First-principles data

N on O's site near the interface of amorphous HfO2 on amorphous In3GaZn2O8 (0.5 Å into the amorphous In3GaZn2O8 from interface 1, at a site bonded to 1 Ga + 1 Hf + 1 Zn) was studied in DFT-HSE06 (remark: one site in one model; a metastable level; the glass itself may hold the carrier; includes a wider rearrangement of the stack; not converged with the cell's size; this method missed its lab check; includes rebonding), where its optical (vertical) transition level ε_opt(+2→+1) with respect to the valence band maximum of amorphous In3GaZn2O8 equals 2.87 eV, its energy gained by relaxing the defect in charge state +1 from the geometry of charge state +2 equals 1.33 eV, its optical (vertical) transition level ε_opt(+1→+2) with respect to the valence band maximum of amorphous In3GaZn2O8 equals -0.24 eV, its energy gained by relaxing the defect in charge state +2 from the geometry of charge state +1 equals 1.78 eV and its mass-weighted atomic displacement on charge capture or emission, ΔQ (+2/+1) equals 16.9 amu^½ Å. N_O near the a-Al2O3/a-In3GaZn2O8 interface (2.4 Å into the amorphous In3GaZn2O8 from interface 1, at a site bonded to 2 Ga + 1 Zn) was studied in DFT-HSE06 (remark: one site in one model; the glass itself may hold the carrier; this method missed its lab check; includes rebonding), where its optical (vertical) transition level ε_opt(0→-1) with respect to the valence band maximum of amorphous In3GaZn2O8 equals 3.17 eV, its energy gained by relaxing the defect in charge state -1 from the geometry of charge state 0 equals 1.03 eV, its optical (vertical) transition level ε_opt(-1→0) with respect to the valence band maximum of amorphous In3GaZn2O8 equals 0.64 eV, its energy gained by relaxing the defect in charge state 0 from the geometry of charge state -1 equals 1.50 eV and its mass-weighted atomic displacement on charge capture or emission, ΔQ (0/-1) equals 7.9 amu^½ Å.